DFT results

| Crystal | Symmetry | System | Functional | Remark | Result |
|---|---|---|---|---|---|
| O-covered W(110) (2×1, 0.5 ML, threefold hollows) | - | band of the antisymmetric W-O stretch of O bonded to Si and three W (the lower in wavenumber of 2 such; one mode per cell) at the reacting site after the step SiMe3(NMe2) → SiMe3* + NMe2*, 1.1 nm² supercell | r2SCAN+rVV10 | such values missed their lab check in r2SCAN+rVV10; the product may have lower forms | vibrational frequency in the harmonic approximation 352 cm⁻¹; harmonic wavenumber ν̃ of the deuterated analogue (D instead of H) 336 cm⁻¹ |
| β-silicon nitride | - | Hf–C defect pair (HfSi–CSi), overall spin moment 0 μB when the defect charge is 0, 1 μB when it is -1 | r2SCAN + one-dimensional multiphonon theory with HSE06 coupling | depends on where the coupling is taken; such values missed their lab check badly, and real capture can be far faster | σ_n (direct multiphonon, 300 K, q = 0) 5.9e-21 cm² |
| trinickel silicide (Ni₃Si) | Pm3̄m, #221 | interstitial He atom (Heᵢ), ground-state configuration, 3 Ni and 1 Si around He, gaseous He as reservoir | r²SCAN | not checked against measurements | heat of solution without zero-point correction 5.13 eV; solution energy E_sol including zero-point energy 5.24 eV |
| ferroelectric orthorhombic hafnium oxide | - | Mg–F defect pair (MgHf–FO), charge 0, spin 1/2, on the O site with 3 Hf at a mean 2.10 Å, about C1 symmetry, nucleus: O with 3 Hf at 2.02 to 2.21 Å, 2.6 Å from the atom with the most spin | PBEsol on HSE06 geometries | this charge is never the stable one; the electron may be partly the host's own | ¹⁷O A_iso -9.14 MHz; uniaxial hyperfine constant b of the oxygen-17 nucleus (A∥ = a + 2b) -16.7 MHz; eQV_zz/h at the ¹⁷O nucleus 1.73 MHz; spin-up minus spin-down electron count in the atom's Voronoi cell 0.105 electrons |
| Ag in place of one Si atom 5.1 Å below the Si/Ti-terminated Ti5Si3(0001) surface | - | - | r2SCAN+rVV10 on rescaled rev-vdW-DF2 geometries | the same calculation in rev-vdW-DF2 missed its lab check on pure metals; the slab may have a lower magnetic state | energy to replace one silicon atom with silver using the elemental solids as reservoirs 2.97 eV |
| amorphous In-Ga-Zn oxide (In:Ga:Zn = 3:1:1) | - | O atom (bonded to 4 In; 2.64 Å from the defect) at interstitial H (charge -1; as H on metal; nearest metals In at 1.7 Å, Ga at 2.4 Å, Ga at 2.9 Å, In at 2.9 Å and In at 3.2 Å) | LAK on r2SCAN geometries | such values missed their lab check; a learned potential made the glass; usually not the lowest form at this charge | C_Q (e²qQ/h) of ¹⁷O -2.71 MHz |
| heavily doped InAs (F-43m) with 3.12% substitution of In by Pb ([Pb] = 5.6×10²⁰ cm⁻³) | - | ordered doping with neutral centers, lattice parameters constrained to undoped r2SCAN+rVV10 values, excluding spin-orbit coupling | r²SCAN | not checked against measurements; the doped cell's gap is inverted; its carriers are neither clearly free nor bound | doping-induced conduction band edge shift ΔE_c for the lowest split level (majority spin) -0.154 eV; majority-spin spectral weight of the lowest CBM sublevel 88 %; energy change from undoped to doped crystal for the second-lowest majority-spin sublevel of the conduction band minimum 0.578 eV; percentage spectral weight of the second-lowest split CBM level, majority-spin channel 11 % |
| α-cristobalite SiO₂(101) with 4.9 single Si-OH groups per nm² | - | reaction O-AlMe(OiPr)* + OH → O-Al(OH)(OiPr)* + Me (ligand's substitution by a radical; following O-H* + AlMe2(OiPr) → O-AlMe(OiPr)* + CH4; the grafted Al is bonded to one O and one OH of the surface), surface cell area 1.63 nm² | ωB97M-V//r2SCAN+rVV10 | not checked against measurements; a barrierless path may exist; the saddle may be that of another motion | transition state energy with respect to the isolated reactants -1.29 eV; reverse barrier from the adsorbed products 0.94 eV |
| α-Al2O3 | R-3c | C on O's site, net spin 1 μB at charge +1 and 2 μB at charge 0 | r²SCAN | one charge is never the lowest (negative U); a lower electronic state was found; such values missed their lab check | relaxation energy in charge state +1, from the equilibrium geometry of charge state 0 1.50 eV; relaxation energy in charge state 0, from the equilibrium geometry of charge state +1 4.77 eV |
| amorphous In-Ga oxide (In:Ga = 3:1) | - | O atom (bonded to 4 In; 3.13 Å from the defect) at an O vacancy holding two H (charge 0; as two H on metals; the missing O was bonded to 3 In and 1 Ga; nearest metals In at 2.1 Å, Ga at 2.2 Å, In at 2.3 Å, In at 2.4 Å and In at 3.3 Å) | r²SCAN | not checked against measurements; a learned potential made the glass; with the core hole its sign may differ | initial-state O 1s core-level binding energy shift relative to the O average in the defect-free film -0.26 eV; initial-state O 1s core-level binding energy shift relative to the same atom in the defect-free structure 0.03 eV |
| SiO₂ on polar GaN surfaces | - | N atom (bonded to 4 Ga at 1.93 to 1.95 Å; 3.1 Å from the defect's centre; 1.4 Å into the GaN from the interface at the Ga face (0001) of GaN) at an N vacancy (charge +1; 3.9 Å into the GaN from the interface at the Ga face (0001) of GaN) in a stack | HSE06 ΔSCF | atoms' shifts narrowly missed their lab check; one small model of the interface | ΔBE(N 1s) vs. the interior average of defect-free GaN 0.29 eV |
| 6-layer stack of WS₂ in AbA BcB CaC AbA CaC AbA stacking | - | sites labeled bottom to top, uppercase for anions and lowercase for cations | HSE06 on r2SCAN+rVV10 geometries | not checked against measurements | atom-averaged electrostatic potential of layer 2 minus that of layer 1 (counting from the bottom) -41.7 mV; atom-averaged electrostatic potential of layer 3 minus that of layer 2 (counting from the bottom) -49.2 mV; atom-averaged electrostatic potential of layer 4 minus that of layer 3 (counting from the bottom) -49.2 mV; atom-averaged electrostatic potential of layer 5 minus that of layer 4 (counting from the bottom) 48.5 mV; atom-averaged electrostatic potential of layer 6 minus that of layer 5 (counting from the bottom) -54.1 mV |
| CH₃OH adspecies on the Al termination of Ni₂Al₃(101̄1) | - | - | rev-vdW-DF2 | this method missed its lab check on binding energies | harmonic free energy of adsorption at 10 Pa and 200 °C 0.25 eV; harmonic free energy of adsorption at 10 Pa and 300 °C 0.48 eV; harmonic free energy of adsorption at 10 Pa and 400 °C 0.71 eV |
| bilayer of α-In2Se3-type In2S3 (fourfold side down) on α-In2Se3-type In2S3 (fourfold side up) midway between AcBbA BcCaB and AcBbA CaAbC stacking | - | at 1 GPa vertical pressure, sites listed from the bottom up, capitals for anions | rev-vdW-DF2 | not checked against measurements; a layer's own planes slip at some shifts, so it may keep its form only by symmetry | energy (enthalpy) relative to AcBbA BcCaB stacking 31.05 meV per unit cell; perpendicular distance between facing atomic planes of neighbouring layers 2.917 Å |
| gallium nitride (GaN) | - | vacancy–Fe defect pair (VN–FeGa), overall spin moment 4 μB when the defect charge is +2, 5 μB when it is +1 | DD-r2SCAN | such barriers missed their lab check, and real ones can be far lower | classical barrier for electron capture at charge state +2 (configuration-coordinate diagram) 0.78 eV; Marcus barrier for conduction-band electron capture by the +2 charge state 0.82 eV; ΔE_b for h⁺ capture (Marcus), initial charge state +1 0.00 eV |
| hafnium carbide (HfC) | Fm3̄m, #225 | vacancy-assisted Ca migration, at a Hf lattice site with a paired Hf vacancy, rich limits bounded by the pure elements or by spontaneously forming vacancies, no competing compounds included | optB86b-vdW on r2SCAN geometries | the same calculation in r2SCAN missed its lab check; an upper bound; a lower path may be missing; diffusion in real samples may be far faster | diffusion activation energy at the equilibrium vacancy concentration under Hf-rich conditions 11.89 eV; diffusion activation energy at the equilibrium vacancy concentration under C-rich conditions 10.47 eV |
| shorted metal/ferroelectric/metal capacitor with P4mm BaTiO₃ (001) on SrO-ended SrRuO₃(001) (bottom) and under SrO-ended SrVO₃(001) (top) | - | 17 cation planes thick, ending in TiO2, cubic perovskite SrRuO3 and cubic perovskite SrVO3 strained to fit the film, abrupt single-domain model, polarized away from the top interface, reached by spontaneous reversal from the opposite polarity, at the interface that the polarization points toward | r2SCAN+rVV10 | not checked against measurements | areal density of Ti(film)–O(electrode) contacts 6.4 per nm²; shortest distance from a film titanium atom to an electrode oxygen atom 1.82 Å; mean interfacial bond length between film Ti and electrode O 1.82 Å; areal density of O(film)–Sr(electrode) contacts 25.4 per nm²; shortest distance from a film oxygen atom to an electrode strontium atom 2.83 Å; mean interfacial bond length between film O and electrode Sr 2.83 Å |
| the reaction SiH2F* → SiH2* + F* on Si-terminated ZrSi2(021) (axes c < a < b) | - | - | rev-vdW-DF2 | not checked against measurements | ΔE_rxn (species adsorbed separately) -0.16 eV |
| the aqueous oxidation of the In-As bond of In(OH)2(H2O)-AsH2 (a cluster model of InAs) by H2O2 with H3O⁺ | - | 3 further explicit waters, etchant at 1 mol/L, its parts already together, multistep oxidation | r2SCAN-D4/SMD//B3LYP-D4 | this method missed its lab check; includes the metal's uptake of water; the metal may hold too few waters | first transition-state Gibbs energy relative to separated reactants for As–O formation and O–O dissociation at 25 °C -10.6 kJ mol⁻¹; free energy of the second transition state (formation of the In–O bond) relative to the isolated reactants at 25 °C -315.5 kJ mol⁻¹; Gibbs energy of the second intermediate relative to the separated reactants (with the bond whole and a new group other than water on the metal after the oxidant has split, 25 °C) -334.7 kJ/mol |
| Sb at the Σ9 (114)[1-10] symmetric tilt grain boundary in bcc Mo | - | one solute atom per 0.84 nm² | RPBE | only its sign in r2SCAN was checked against measurements | Rice-Wang embrittlement energy per solute atom, signed negative for embrittlers and positive for cohesion enhancers, solute at its lowest-energy site on either fracture surface -2.31 eV |
| shorted FeCAP made of (001)-oriented Pca21 HfO₂ and Cu(111) electrodes | - | 8-cation-layer monodomain film, abrupt interfaces, face-centered cubic copper strained to match, cubic fluorite as the polarization reference | PBEsol on r2SCAN+rVV10 geometries | the same calculation in HSE06 missed its lab check; the electrode is strained by up to 5.3% | p-type Schottky barrier with polarisation pointing towards the interface 1.74 eV |
| NH₃ + F → NH₂ + HF reaction with all species adsorbed on Rh(100) | - | - | RPBE//rev-vdW-DF2 | a lower minimum lies just before the saddle | energy barrier measured from the isolated adsorbed reactants 0.68 eV |
| the reaction AlH(CH3)2* → AlH(CH3)* + CH3* on Al/Co-terminated CoAl(110) precovered with 3.3 CH2CHCH2 per nm² | - | 0.91 nm² cell | RPBE//rev-vdW-DF2 | the saddle has no imaginary mode on a rigid slab; the barrier may be too low, as DFT didn't follow the whole path | E_a from the adsorbed reactant 1.19 eV; reverse activation energy relative to the separately adsorbed products 1.97 eV; saddle-point energy with respect to the gaseous reactant 0.04 eV |
| diamond(111), with one H on each top C atom, after replacing 4.6 H per nm² by F | - | removal of one surface atom as CF4(g), surface unit cell of 0.88 nm² | rev-vdW-DF2//r2SCAN+rVV10 | not checked against measurements; an upper bound; its electronic state is in doubt | lowest removal energy found among the sites, with any ligands supplied by the surface 10.44 eV |